Calculated properties

The etch step (*Ge)2(*GeH)GeH + HBr(g) → (*Ge)2(*GeH)GeBr + H2(g) (HBr replacing H) on Ge(100)-(2×1), with one H on each dimer atom (1.28 nm² cell) was studied in HSE06-D3(BJ)//r2SCAN+rVV10 with a ωB97M-V cluster correction (remark: r2SCAN+rVV10 missed its lab check on barriers; a lower path may exist), where its forward barrier from the adsorbed state equals 1.23 eV, its ΔETS vs. isolated reactants equals 1.00 eV, its energy barrier for the back reaction from the adsorbed product complex equals 1.92 eV and its overall activation energy (maximum energy rise from any state to any later state, desorption included) equals 1.23 eV.